Computed values

We ran EAM (force field) on TiPd₂ (No. 139) (remark: doubtful: it relaxed to a cell whose proportions differ from the given one's by over 8%) and found that its mean atomic volume is 16.3 Å^3/atom. When A15 Nb3Si (Pm-3n) is calculated with SevenNet-0 (machine-learned potential), the lowest ω_opt(Γ) (< 0 if imaginary) is 104.1 cm⁻¹. We ran DFT-HSE06 on K₂GeH₆ (No. 225) and found that its lowest ω_opt(Γ) (< 0 if imaginary) is 116.2 cm⁻¹. When BeZnAt₄ (No. 5) is calculated with r2SCAN+D3(BJ), the maximum zone-centre vibrational frequency of the computational cell is 399.0 cm⁻¹ and the mixing enthalpy with respect to Ibam BeAt₂ and Ibam ZnAt₂ is 7.270 meV per atom. When HgCd3ZnTe5 (R3m) is calculated with DFT (LDA) (remark: doubtful: it includes the strain energy of another functional's geometry), the E_form is -0.29 eV per atom. We ran DFT-r2SCAN on ordered Cs₀.₅K₀.₅Br₀.₅I₀.₅ (No. 160) (uniaxial strain ∥ [0001]: +1%) and found that its strain energy Es is 0.147 meV per atom and its uniaxial normal stress (compression negative) is 0.103 GPa. We ran DFT-PBEsol on copper(I) tetracyanoborate (No. 215) and found that its mean atomic volume is 15.5 Å^3/atom. When KBaTi₂O₆ (No. 25) is calculated with DFT (LDA) (remark: doubtful), the mean atomic volume is 12.0 Å^3/atom.